hybrid DFT (HSE06) gives a vacant O site in m-hafnia (3-fold Hf-coordinated O site, mean distance 2.08 Å, total magnetic moment 1 μB for q = +1 and 0 μB for q = 0, metastable configuration for q = 0) (remark: such barriers missed their lab check, and real ones can be far lower) a classical capture barrier from the configuration-coordinate curves (electron capture at charge +1) of 0.11 eV and a Marcus capture barrier (electron capture at charge +1) of 0.08 eV.